{"compound": "(011) Bi3O7Pt surface", "space_group": "C222_1", "method": "r²SCAN+rVV10", "specific surface energy [J/m2]": 0.86}
{"compound": "(101) HP8Zr24 surface", "space_group": "P2", "method": "r²SCAN+rVV10", "specific surface energy [J/m2]": 2.05}
{"compound": "(11-20) Al2FeZr6 surface", "space_group": "P-62m", "method": "r²SCAN+rVV10", "specific surface energy [J/m2]": 1.90}
{"compound": "(111) AlIrSc surface", "space_group": "Pnma", "method": "r2SCAN", "specific surface energy [J/m2]": 1.78}
{"compound": "Zn12Ge5O20(CO4)", "space_group": "P1", "system": "(10-2) surface", "method": "r2SCAN", "specific surface energy [J/m2]": 0.99}
{"compound": "(10-12) C2InTh3 surface", "space_group": "P6_3/mmc", "method": "r2SCAN", "specific surface energy [J/m2]": 1.09}
{"compound": "(100) AlLuO3 surface", "space_group": "Pnma", "method": "r2SCAN", "specific surface energy [J/m2]": 1.76}
{"compound": "(11-23) Cu3IrMg2 surface", "space_group": "R-3m", "method": "PBEsol", "specific surface energy [J/m2]": 1.64}